## Ti₃Si₄C₇ (space group R3m)
rSCAN results
theoretical minimum direct band gap: 1.472 eV